Task: estimate the r2SCAN meta-GGA result for WNi₃Ga₂ (P4/mmm).
Answer: V/N 12.3 Å3/atom

Q: What does DFT-LDA give for Al₂P (P3̄m1)?
A: The V/N is 16.3 Å3/atom.

Task: estimate the HSE06 hybrid DFT result for Sr2NiSi3 (Pmm2).
Answer: calculated band gap 0.00 eV

Task: estimate the r2SCAN meta-GGA result for In₄Al₄NAs₇ (R3m) (1 GPa).
Answer: min. optical phonon freq. at Γ (imag. as negative) 27.11 cm-1

Task: estimate the r2SCAN+SOC result for Cu6AlGe (P-6m2).
Answer: density of states N(E) averaged over approximately EF ± 0.2 eV 0.309 states/eV per atom

Q: What does r2SCAN meta-GGA give for GaB₃As₃Sb (P3m1)?
A: The crystallographic density Dx is 5.502 g/cm^3, the mean distance to the closest neighbouring atom is 2.155 Å, the cell parameter a is 3.601 Å, the cell length c is 12.06 Å and the average B-site bond length (4 nearest neighbors) is 2.187 Å.

Q: What does HSE12s+SOC give for Ba3SnS4 (Pmm2)?
A: The calculated band gap is 1.25 eV.

Q: What does r2SCAN meta-GGA give for La₂NbAsO₈ (I4̄m2) (+1% (100) biaxial strain)?
A: The calculated band gap is 4.82 eV.

Task: estimate the GGA-PBEsol result for ScZrW4 (F-43m) (-0.75% biaxial strain in the (111) plane).
Answer: calculated band gap 0.00 eV

Q: What does r2SCAN meta-GGA give for NbMoPd (P4/nmm) (-2% (001) biaxial strain)?
A: The min. optical phonon freq. at Γ (imag. as negative) is 106.2 cm-1.

Q: What does r2SCAN+D3(BJ) give for TiSnPtSe₆ (P3m1) (+2.4% (0001) biaxial strain)?
A: The cell parameter a is 3.793 Å, the cell length c is 17.12 Å, the crystallographic density Dx is 6.501 g/cm^3, the mean distance to the closest neighbouring atom is 2.612 Å, the shortest center-to-vertex distance in the Sn coordination polyhedron is 2.701 Å and the largest Sn–ligand distance in the first coordination shell is 2.706 Å.

Q: What does GGA-PBEsol give for Sn2Pb2S3Se (Pmmm)?
A: The incompressibility is 59 GPa.